At the harmonic transition-state theory on rev-vdW-DF2 level, the reaction Ir(CH2CHCH2)2* + O* → Ir(CH2CHCH2)* + CH2CH(CH2)O* on the Ir(100) surface (remark: this method missed its lab check on barriers; only an estimate, as no saddle converged) shows a log10 k_fwd (s⁻¹ per site, unit coverages) at 200 °C of -17.1, a log10 k_fwd (s⁻¹ per site, unit coverages) at 300 °C of -11.6, a log10 k_fwd (s⁻¹ per site, unit coverages) at 400 °C of -7.7 and a base-10 logarithm of the per-site reverse rate constant in s⁻¹ at 300 °C and unit coverages of -10.1.

According to harmonic transition-state theory on optB88-vdW//rev-vdW-DF2, the reaction Al(iPr-amd)Cl* → Al(iPr-amd)* + Cl* on Al/Cu-terminated η2-CuAl(001) (axes b < c < a) (iPr-amd: N,N'-diisopropylacetamidinate) (remark: the same calculation in rev-vdW-DF2 missed its lab check on barriers) has a decadic logarithm of the forward rate coefficient in s⁻¹ at 200 °C of 3.2, a decadic logarithm of the forward rate coefficient in s⁻¹ at 300 °C of 5.2, a decadic logarithm of the forward rate coefficient in s⁻¹ at 400 °C of 6.7 and a base-10 logarithm of the per-site reverse rate constant in s⁻¹ at 300 °C and unit coverages of 9.9.

At the harmonic transition-state theory on RPBE//rev-vdW-DF2 level, the reaction WO2Cl2* → WO2Cl* + Cl* on Si-terminated tetragonal WSi2(112) precovered with 4.8 CH3 per nm² (1.24 nm² cell) (remark: the surface itself rearranges; the layer rearranges into a higher form than its reference, and a lower one may exist; the barrier may be far too high, as the path may not begin at the reactant's lowest pose; the saddle has no imaginary mode on a rigid slab; may be too fast, as any rise to the separated fragments isn't counted; the reactant is unbound in this method, so this means little) shows a decadic logarithm of the forward rate coefficient in s⁻¹ at 200 °C of 4.2, a decadic logarithm of the forward rate coefficient in s⁻¹ at 300 °C of 5.8 and a decadic logarithm of the forward rate coefficient in s⁻¹ at 400 °C of 6.8.

According to harmonic transition-state theory on r²SCAN+rVV10//rev-vdW-DF2, the elementary step SiF2I* → SiFI* + F* on the Si-terminated (210) surface of HfSi (cell with b < c < a) (remark: the same calculation in rev-vdW-DF2 missed its lab check on barriers) has a decadic logarithm of the forward rate coefficient in s⁻¹ at 200 °C of 8.3, a decadic logarithm of the forward rate coefficient in s⁻¹ at 300 °C of 9.1, a decadic logarithm of the forward rate coefficient in s⁻¹ at 400 °C of 9.7 and a base-10 logarithm of the per-site reverse rate constant in s⁻¹ at 300 °C and unit coverages of 9.4.